{"formula": "InBN₂", "sg": "#122", "xc": "SevenNet-0+D3(BJ) (machine-learned potential)", "G_VRH [GPa]": 101.6, "VRH Young's modulus [GPa]": 262.9, "elastic tensor component C11 [GPa]": 377.2, "elastic tensor component C12 [GPa]": 172.1, "elastic tensor component C13 [GPa]": 170.0, "elastic tensor component C33 [GPa]": 216.9}
{"formula": "tantalum niobium hafnium oxide (Ta₂NbHfO₈)", "sg": "#47", "xc": "SevenNet-0 (machine-learned potential)", "G_VRH [GPa]": 57.44, "VRH Young's modulus [GPa]": 157.2, "highest Gamma-point phonon wavenumber of the calculated cell [cm⁻¹]": 580.2, "νH": 0.369, "polycrystalline P-wave velocity [km/s]": 5.683, "aggregate shear-wave velocity VS [km/s]": 2.592}
{"formula": "Nb₄AlSiC₂", "sg": "#187", "case": "(112̄0) face, film thickness 6.3 Å", "xc": "HISS", "theoretical band-gap energy [eV]": 0.0}
{"formula": "Cd8S7Se", "sg": "R3m", "case": "neutral Cd interstitial, 48-atom cell, from the pure elements", "xc": "r²SCAN+SOC", "remark": "doubtful: it includes the strain energy of another functional's geometry", "E_f [eV]": 2.5}
{"formula": "In2PAs", "sg": "R3m", "case": "S substituting for P (site 1 of 4), 1 in 12", "xc": "GGA-PBEsol", "remark": "doubtful: it relaxed to a cell whose proportions differ from the given one's by over 8%", "theoretical gap between the highest occupied and lowest unoccupied levels [eV]": 0.000}
{"formula": "strontium bismuth oxide (SrBi₂O₄)", "sg": "#166", "case": "point defect Sn_Bi, 1 out of 8", "xc": "HSE06+D3(BJ)", "remark": "doubtful", "theoretical maximum gap around the Fermi energy [eV]": 1.036, "total spin magnetic moment of the cell [μ_B]": 0.500, "largest local spin magnetic moment μ_spin [μ_B]": 0.050}
{"formula": "AuAg4", "sg": "I4/mmm", "case": "(110) surface, 4.1 Å film", "xc": "HSE", "remark": "doubtful: it includes the strain energy of another functional's geometry", "E_surf [J/m^2]": 0.9}
{"formula": "CaRhZn intermetallic", "sg": "#62", "case": "(010) face, film thickness 6.6 Å", "xc": "HSE", "electronic density of states near the Fermi level (within about 0.2 eV) [states/eV per atom]": 0.363}
{"formula": "AsSeCl", "sg": "#186", "case": "sheet, 2-layer slab", "xc": "r²SCAN+D4", "remark": "doubtful", "electron affinity [eV]": 6.4}
{"formula": "zirconium titanium niobium nitride (Zr₄TiNbN₆)", "sg": "#156", "xc": "r²SCAN", "electronic density of states near the Fermi level (within about 0.4 eV) [states/eV per atom]": 0.372}
{"formula": "Hf₃RhCo₂ intermetallic", "sg": "#123", "case": "point defect Co_Hf (q = 0) (8-fold site), 24-atom cell, μi = μi(pure element)", "xc": "PET-OMat-S (machine-learned potential)", "E_f [eV]": 1.5}
{"formula": "Ta₁₆AgAu intermetallic", "sg": "#12", "xc": "r²SCAN", "calculated density [g/cm³]": 16.48, "average distance from each atom to its closest neighbor [Å]": 2.836, "a-axis length [Å]": 10.28, "cell length b [Å]": 9.683, "c [Å]": 6.875, "cell angle beta (conventional cell) [deg]": 109.6}